Calculated properties

We ran optB88-vdW//r2SCAN+rVV10 on bis(ethylcyclopentadienyl)ruthenium adsorbed on a full inhibitor layer of 1-hexyne (bound by BuCCH → C6H9* + ½ H2; 6.1 per nm²) on bare Cu(111) (1.48 nm² cell) (remark: not checked against measurements) and found that its molecular adsorption energy (negative if bound) is -0.57 eV.

We ran r2SCAN+rVV10 on the band of the C-C stretch of CH bonded to two C and Hf (the higher in wavenumber of 2 such; 2 modes per cell) at the reacting site after the step O-H* + O-Hf(C5H5)(NMe2)2* → (O)2Hf(C5H5)(NMe2)* + HNMe2 (earlier: HfCp(NMe2)3 binds at O-H and loses NMe2 as HNMe2) on amorphous SiO2 with 4.1 OH per nm² (1.5 nm² cell) (remark: one small patch, and a learned potential made the glass; the product may have lower forms) and found that its mean length of the stretching bonds is 1.416 Å, its Cartesian force constant between the bond's two atoms (along the bond) is 28.9 eV/Å² and its share of the named motion in the band is 72 %.

We ran optB88-vdW//rev-vdW-DF2 on the CH3C(O)CHCHC(CC)CC + O → CH2C(O)CHCHC(CC)CC + OH reaction with all species adsorbed on Ru(10-11) (remark: the same calculation in rev-vdW-DF2 missed its lab check; the barrier may be too low, as DFT didn't follow the whole path; the barrier may be far too high, as the path may not begin at the reactant's lowest pose) and found that its activation barrier from the separately adsorbed reactants is 1.29 eV.

When H-decorated O vacancy near the interface of amorphous Al2O3 on amorphous InGa3Zn2O8 (5.2 angstroms inside the Al2O3 (amorphous) from interface 1) is calculated with r2SCAN (remark: one site in one model; a lower structure may be missing; not checked against measurements), the binding energy (positive if bound) relative to a free H atom (Fermi level at the CBM of amorphous InGa3Zn2O8) is 2.99 eV.

We ran PBEsol on As migration by the interstitial mechanism in bixbyite In2O3 in Ia-3 (path: the lowest for long-range travel, charge +3) (remark: a rival form or path lies close; not checked against measurements) and found that its lowest principal value of the saddle's elastic dipole less the ground state's orientation average (positive if it expands the crystal) is -0.9 eV, its middle principal value of the saddle's elastic dipole less the ground state's orientation average (positive if it expands the crystal) is 5.6 eV and its highest principal value of the saddle's elastic dipole less the ground state's orientation average (positive if it expands the crystal) is 8.6 eV.

When the etch step (*N)2(*NH)SiF + MeOH(g) → (*N)2SiF(OCH3)···*NH2 (MeOH adding across the Si-N back bond (to *NH)) on beta-Si3N4 (0001) surface bearing 6.0 NH2 and 6.0 NH per nm² (surface unit cell of 1.50 nm²) is calculated with HSE06-D3(BJ)//r2SCAN+rVV10 (remark: not checked against measurements), the adsorption energy before reaction (negative if bound) is -0.47 eV and the reaction energy (from the separated reactants to the product) is 0.69 eV.

We ran PBEsol on manganese at the Σ9 (114)[1-10] symmetric tilt grain boundary in fcc rhodium (solute coverage of one atom per 1.23 nm²) (remark: only its sign in r2SCAN was checked against measurements; the fracture surfaces are metastable) and found that its Rice-Wang change in the work of separation per solute atom (negative if embrittling) (solute at its most stable site on either fracture surface) is -0.08 eV.

When pseudomorphic Ru on monolayer h-BN (2 monolayers) is calculated with r2SCAN+rVV10, the work function is 5.28 eV, the shortest distance from the first layer to substrate N is 3.27 Å, the Bader charge per atom of the first layer is 0.00 e, the magnitude of the top layer's Hirshfeld spin moment per atom is 0.00 μB and the top layer's d-band centre relative to the Fermi level is -1.99 eV.

We ran PBEsol on nonpolar orthorhombic Pbcn HfO2 co-doped with 6.25 cat.% La and 6.25 cat.% Al and charge-compensated by vacancies on 3.12% of the oxygen sites (fully relaxed Hf28La2Al2O62 supercell, one special quasi-random structure) (remark: not checked against measurements) and found that its shortest edge of the pseudocubic cell is 4.946 Å, its middle edge of the pseudocubic cell is 5.201 Å and its longest edge of the pseudocubic cell is 5.637 Å.

We ran r2SCAN on the P_Si-H_i associate in 4H-silicon carbide in P63mc (4H polytype, charge 0, Cs symmetry, atom: the defect's P, with 1 H and 4 C as neighbours) and found that its single-atom (Einstein) wavenumber (stiffest axis, with all other atoms held) is 532 cm-1, its single-atom (Einstein) wavenumber (middle axis, with all other atoms held) is 530 cm-1 and its single-atom (Einstein) wavenumber (softest axis, with all other atoms held) is 393 cm-1.

We ran r2SCAN on In2O3 (Ia-3) with W on 6.25% of the In sites (1.9×10²¹ cm⁻³) (periodic array of neutral dopants, site beside 6 O, at the undoped r2SCAN lattice, site symmetry 2, no spin-orbit coupling) (remark: not checked against measurements; another form is close in energy, and other methods may prefer it) and found that its Fermi level above the conduction band edge is 1.624 eV.

We ran PBEsol on diffusion of the Ti self-interstitial along the (131) twin boundary in C54 TiSi2 (with a the shortest axis and c the longest) (remark: not checked against measurements) and found that its segregation energy from the same defect in bulk TiSi2 (negative if bound) is -1.16 eV.

When a Zn atom (bonded to 4 O; 3.67 Å from the defect) at an O vacancy holding one H (charge -1; as H on metal; the missing O was bonded to 1 Ga and 2 Zn; nearest metals Ga at 1.8 Å, Zn at 2.0 Å, Zn at 2.6 Å, Zn at 3.2 Å and Zn at 3.7 Å) in amorphous In-Ga-Zn oxide (In:Ga:Zn = 1:1:2) is calculated with r2SCAN (remark: such values missed their lab check; a learned potential made the glass; it may ionize in a larger cell; metals trap two of the electrons, and in HSE06 such forms are almost never as stable as charge +1; includes a lasting rearrangement of the glass), the quadrupole coupling C_Q of ⁶⁷Zn is 26.9 MHz and the field-gradient asymmetry η is 0.75.

We ran B3LYP-D4/C-PCM on the second transition state in the aqueous cleavage of the Si-O bond of SiF3-OSiH3 (a cluster model of SiO2) by water (helped by H2SO4) (3 further explicit waters, etchant at 1 mol/L, its parts already together, associative path; at this point: H transfer) and found that its Si-O distance (bond to the leaving group) is 1.638 Å and its magnitude of the imaginary frequency is 227 cm-1.

We ran scalar-relativistic MP2 on an isolated pair of neutral Mn and I atoms (lowest electronic state found, relative to the separate atoms) (remark: not checked against measurements; less sure, as one determinant describes the pair poorly) and found that its interaction energy (1.8 Å apart) is 5.596 eV and its interaction energy (2 Å apart) is 0.774 eV.

When Sc-terminated ScSi(010) with one Si atom 2.1 Å below the surface replaced by Ti (axes c < a < b, Ti relaxes off the site) is calculated with RPBE on rescaled rev-vdW-DF2 geometries (remark: the same calculation in rev-vdW-DF2 missed its lab check on pure metals; a host atom moved far off its site), the substitution energy (Ti taken from solid Ti, Si returned to solid Si) is 2.77 eV.